{"formula": "tetragonal Pb2SnTiO6", "sg": "P4mm, No. 99", "xc": "SevenNet-l3i5 (machine-learned potential)", "C11 [GPa]": 170.2, "C12 [GPa]": 86.88, "C13 [GPa]": 48.93, "C33 [GPa]": 49.01, "C44 [GPa]": -10.09}
{"formula": "cubic LaH2 (lanthanum dihydride)", "sg": "Fm-3m, No. 225", "case": "in the LuH2 lattice", "xc": "PET-MAD-S 1.6 (machine-learned potential)", "C11 [GPa]": 170.9, "C12 [GPa]": 184.2, "C44 [GPa]": 5.71}
{"formula": "cubic ReNiSb", "sg": "F-43m, No. 216", "xc": "RPBE", "C11 [GPa]": 200.1, "C12 [GPa]": 141.1, "C44 [GPa]": -20.39}
{"formula": "Mo", "sg": "Fm-3m", "xc": "PBE+rVV10L", "remark": "doubtful: the cell is unstable against strain in DFT", "C11 [GPa]": 121.0, "C12 [GPa]": 312.5, "C44 [GPa]": -1.63}